DFT results

We ran PBEsol+DMFT on ZrVAg2Ga4 intermetallic (space group P4mm) and found that its calculated energy gap is 0.0 eV.
When the hafnium vanadium telluride Hf2VTe6 (space group C2/m) is calculated with DFT (r2SCAN), the average DOS within approximately ±0.2 eV of the Fermi level is 0.353 states/eV per atom, the electron spin polarization in an energy window around EF is 46.44 % and the maximum local spin moment is 1.927 Bohr magnetons.